Calculated properties

- Ca3MgSe4 (P4/mmm): HSE06 theoretical band gap 2.94 eV
- AgPRbS3 (P-1): HSE06 theoretical band gap 3.25 eV
- Ba7TiN6 (Pbcn): HSE06 theoretical band gap 2.07 eV
- Ba8Bi4O3 (C2): HSE06 theoretical band gap 0.35 eV
- Al5CuSe8 (F-43m): r2SCAN theoretical band gap 1.13 eV
- SrMg3GeN4 (I41/a): HSE06 theoretical band gap 3.46 eV
- Fe2Ni5 (C2/c): r2SCAN theoretical band gap 0.00 eV
- BrGaGe (Cmcm): HSE06 theoretical band gap 0.90 eV